Computed values

| Compound | Space group | Functional | Electron effective mass in the ab plane [m0] | c-axis electron effective mass [m0] |
|---|---|---|---|---|
| Sb2Te2Se | #160 | r²SCAN+rVV10 | 0.13 | 0.28 |
| MgSnN2 | I-42d | r2SCAN | 0.18 | 0.18 |
| Rb2GeTeO6 | #146 | r2SCAN | 0.42 | 0.81 |
| KBi(SO4)2 | #155 | r2SCAN | 8.4 | 5.3 |